Formula & Symmetry & Functional & Remark & Mixing enthalpy with respect to P3221 HgSe and P3221 ZnSe [meV atom⁻¹] \\
\hline
ZnHg₂Se₃ & P1 & PET-OMat-S+D3(BJ) (machine-learned potential) & doubtful: the cell and its end members may not have kept one structure & 21.62 \\